Computed values

crystal, system, theory, remark, electronic energy at spin multiplicity 7 referenced to multiplicity 5 [eV]
gaseous W(PF3), name: (trifluorophosphine)tungsten, ωB97M-V//ωB97X-D3(BJ), a ground state's spin is unsure, -0.08
gaseous MnI2⁺, "quintet, cation of: manganese diiodide", r2SCAN-D4//ωB97X-D3(BJ), -, 0.24
gaseous Mo(PF3), name: (trifluorophosphine)molybdenum, B2GP-PLYP-D3(BJ)//ωB97X-D3(BJ), a ground state's spin is unsure, 0.12
gaseous FeOBr⁺, "quintet, cation of: bromooxoiron", r2SCAN-D4//ωB97X-D3(BJ), -, 0.87
gaseous Mo(OH)⁻, "quintet, anion of: hydroxomolybdenum", ωB97M-V//ωB97X-D3(BJ), -, 0.37
gaseous ReH2⁺, "quintet, cation of: rhenium dihydride", PBE0-D3(BJ)//ωB97X-D3(BJ), -, 0.37